DFT results

calcium cobalt sulfide Ca15CoS16 (space group No. 139) by DFT-r2SCAN → maximum local moment m_max 2.57 Bohr magnetons, magnetisation μ0M 0.05 T, ferromagnetic stabilization energy relative to the lowest competing magnetic order 5 meV per magnetic atom